Calculated properties

Sc9Al9S2N16 (space group P3) (close pair) was studied in GGA-PBE, where its interaction energy of the pair (negative for attraction) equals -1.260 eV. Within r²SCAN, B11SiAs2 (space group No. 1) (far pair) (remark: doubtful: the reference from which the result counts may be unsound) is found to have an interaction energy of the pair (negative for attraction) of 1.149 eV. Within GGA-PBEsol, Ge4CoSi11 (space group No. 8) (far pair) (remark: doubtful: the reference from which the result counts may be unsound) is found to have an interaction energy of the pair (negative for attraction) of -0.285 eV. B2Si13Sn15 (space group No. 1) (far pair) was studied in LAK (remark: doubtful: it includes the strain energy of another functional's geometry), where its interaction energy of the pair (negative for attraction) equals -0.048 eV.